MgZnO2 (Pmc2₁) with 3.12% W on the Mg site, 6.6×10²⁰ W atoms/cm³, ordered alloy, periodic array of neutral dopants, at the undoped r2SCAN lattice, site symmetry m, no spin-orbit coupling by LAK on r2SCAN geometries (remark: not checked against measurements; another form is close in energy, and other methods may prefer it) => share of the conduction band edge on W 11 %, spin splitting of the conduction band edge (minority minus majority) -0.312 eV